DFT results

Formula  Symmetry  Case  Theory  Result
orthorhombic MgCdZn₂Te₂Se₂  P2₁2₁2, No. 18  -  r²SCAN  magnetic moment per atom 0.00 μB/atom
orthorhombic W₂ReAl₂  Cmmm, No. 65  -  r²SCAN  magnetic moment per atom 0.00 μB/atom
Ta2Si  I4/mcm  (110) surface  r²SCAN  surface energy σ 3.06 J/m^2
monoclinic Sc₂Nb₂N₅H  C2, No. 5  -  r²SCAN  crystallographic density D_x 5.37 g cm⁻³; decomposition energy (negative if stable) 107 meV per atom; atomisation energy per atom 6.16 eV atom⁻¹; DOS at the Fermi level 0.19 per eV per atom